First-principles data

| crystal | space group | system | theory | remark | ionisation energy [eV] | experiment |
|---|---|---|---|---|---|---|
| Sn2Ge2SeTe3(010) | Cm | thickness t = 8.6 Å | RPBE | - | 4.4 | - |
| SrCaPBr | - | (110) film, about 9 Å thick (on the ordered crystal's own axes) | GGA-PBE | - | 3.3 | - |
| CdCaF4(100) | Pmmn | thickness t = 3.9 Å | PBE0@PBE | - | 9.6 | - |
| ordered Sn0.5Si0.5O2(100) | P-42_1m | thickness t = 9.1 Å | GGA-PBE | - | 7.4 | - |
| 2H-tin disulfide | P-3m1 | freestanding sheet, 2-layer slab | PBEsol+D3(BJ) | - | 6.7 | SnS2 (P-3m1): ionisation energy 6.44 eV (single crystal, 300 K, slight surface contamination, possible band bending, XPS) |
| Sb4Se3Te3 | Cm | sheet, 1 layer | r²SCAN+rVV10 | doubtful | 5.6 | - |
| hafnium oxide(100) | P4_2/nmc | thickness t = 5.4 Å | GGA-PBE | - | 4.8 | - |
| Bi2Te3 | R-3m | sheet, 1 layer | PBE+D3 | - | 5.3 | Bi2Te3 (R-3m): ionisation energy 5.3 eV (photoemission threshold) |
| In2AlN3 | Imm2 | (010) surface, 10.2 Å film | revTPSS | - | 5.0 | - |
| A-type scandium oxide(0001) | - | thickness t = 5.5 Å | GGA-PBE | - | 7.2 | - |
| ZnPS3 | C2/m | sheet, 1 layer | rev-vdW-DF2 | - | 6.2 | - |
| NbNO(110) | I4_1md | thickness t = 7.0 Å | GGA-PBEsol | - | 6.4 | - |
| scandium tantalate(001) | C2/m | thickness t = 6.5 Å | GGA-PBEsol | - | 6.7 | - |
| BiSbTe3 | R3m | sheet, 1 layer | PBE+D3(BJ) | - | 5.1 | - |
| Ga4PAsSb2(010) | Cm | thickness t = 6.2 Å | GGA-PBEsol | - | 4.9 | - |
| TiS | P-6m2 | (11-20) surface, 6.5 Å film | r²SCAN+rVV10 | - | 3.9 | - |